At the AM05 level, Sr_Ca in Ca1 Cr1 Mn1 P2 (I-4m2) (1-in-5 replacement) (remark: doubtful: it includes the strain energy of another functional's geometry) shows an energy of substitution of 0.40 eV.